Calculated properties

Formula & Case & Functional & Remark & log₁₀ of the uptake selectivity ratio, TiN(100) over SiO$_{2}$, at 150 °C & log₁₀ of the uptake selectivity ratio, TiN(100) over SiO$_{2}$, at 250 °C & log₁₀ of the uptake selectivity ratio, TiN(100) over SiO$_{2}$, at 350 °C \\
\hline
pristine TiN(100) against an amorphous SiO$_{2}$ surface carrying 4.1 OH groups per nm² & initial uptake of tricarbonyl(cycloheptatriene)molybdenum after the inhibitor butylphosphonic acid (100 Pa; a full layer wherever it stays), precursor at 10 Pa & transition-state theory on rev-vdW-DF2//r²SCAN+rVV10 (no better than guessing on published processes) & this method missed its lab check on sticking probabilities; first steps on ideal surfaces, not a film's selectivity; one patch of a glass that a learned potential made; the slab has a lower form; this approach missed its lab check on selectivity; uptake on SiO2 is rough; uptake on TiN(100) is rough & -93.0 & -75.8 & -64.0 \\